surface decomposition of AlClF* to AlCl* + F* on the Al termination of RuAl(100)
functional: r2SCAN+rVV10//rev-vdW-DF2
remark: this method puts whole depositions too far uphill
energy change of the surface reaction, each species adsorbed on its own: 0.56 eV

elementary step SiH3CH3* + * → CH3* + SiH3* on Si-terminated CoSi2(111)
functional: r2SCAN+rVV10//rev-vdW-DF2
remark: the same calculation in rev-vdW-DF2 missed its lab check
forward activation barrier from the adsorbed reactant: 1.65 eV
E_a,app (from the gas-phase reactant): 1.37 eV

a-InGaZnO (In:Ga:Zn = 1:4:1), O atom (bonded to 2 Ga and 1 Zn; 3.95 Å from the defect) at interstitial H (charge -1; as a hydroxyl; nearest metals Ga at 2.4 Å, Ga at 2.4 Å, Ga at 2.5 Å, In at 2.7 Å and In at 2.9 Å)
functional: r2SCAN
remark: not checked against measurements; a learned potential made the glass; metals trap two of the electrons, and in HSE06 such forms are almost never as stable as charge +1; includes a lasting rearrangement of the glass; without the cell's charged background, about 0.2 eV higher per unit of positive charge; with the core hole its sign may differ
initial-state ΔBE(O 1s) vs. the O mean in the defect-free film: -0.20 eV
initial-state chemical shift of the O 1s XPS binding energy from the same atom's defect-free value: -0.10 eV

Si-N bond-breaking reaction in wet etching of silicon nitride by aqueous HF plus H3O⁺ (cluster model Si(NHSiH3)F2-NHSiH3), 3 further explicit waters, etchant at 1 mol/L, its parts already together, associative path
functional: r2SCAN-D4/SMD//B3LYP-D4
remark: this method missed its lab check
Gibbs energy change ΔG for forming the prereaction complex from the separated reactants at 25 °C: 28.4 kJ/mol
relative free energy ΔG of the adduct IM1 at 25 °C (separated reactants taken as zero): 31.0 kJ/mol
Gibbs energy ΔG of the 2nd intermediate (addition complex) relative to the infinitely separated reactants at 25 °C: -9.1 kJ/mol
ΔG(TS3, H transfer) vs. separated reactants at 25 °C: 5.8 kJ/mol
ΔG(INT3, adduct) vs. separated reactants at 25 °C: -6.1 kJ/mol
free energy of the adduct INT4 relative to the isolated reactants at 25 °C: -69.3 kJ/mol